DFT results

| compound | space group | system | method | remark | lower end of the stable charge-state range [e] |
|---|---|---|---|---|---|
| GaSb-I | - | B_i center | r2SCAN+rVV10 with HSE06 band edges | a lower state may be missing | -1 |
| cubic In4AsP3 | P-43m | O_P center, an ordered alloy | r2SCAN+rVV10 with HSE06 band edges | a charge may not be stable; this method missed its lab check | -1 |
| zinc-blende AlAs | - | Cu_i center | r2SCAN with HSE06 band edges | a lower state may be missing; a charge may not be stable | -1 |
| zinc-blende GeSi | - | Co_i center | r2SCAN with HSE06 band edges | a lower state may be missing; a charge may not be stable | -1 |
| GaAl7N8 | Cm | W on Al's site, an ordered alloy, on the 4b site with 4 N neighbours at a mean 1.89 Å | HSE06 hybrid DFT | a charge may not be stable | -2 |
| zinc-blende AlP | F-43m | C_i center | DD-RSH-CAM | a lower state may be missing; a charge may not be stable; this method missed its lab check | -2 |
| rhombohedral TiBaO3 | - | Ar_i center | HSE06 hybrid DFT | the carriers may be the host's own; a lower state may be missing; the guest may have taken a host atom's site; this method missed its lab check | 0.00 |
| trigonal NbLiO3 | - | W_i center | HSE06 hybrid DFT | a lower state may be missing; a further charge may be stable; this method missed its lab check | 0.00 |
| CuAu-ordered AlGaAs2 | - | Ru_Ga center, an ordered alloy | r2SCAN with HSE06 band edges | a charge may not be stable | -2 |
| cubic TiSrO3 | Pm-3m | Ru_Sr center | HSE06 hybrid DFT | a charge may not be stable; a further charge may be stable | -2 |
| α-Si3N4 | P31c | interstitial Cr | r2SCAN with HSE06 band edges | a lower state may be missing; a further charge may be stable | -3 |
| zinc-blende ZnTe | - | H_Te center | DD-RSH-CAM | a charge may not be stable; this method missed its lab check | -3 |